Simulation summary

LDA run on K2Bi2SnS6 (P-31m) finished: bulk elastic modulus = 36 GPa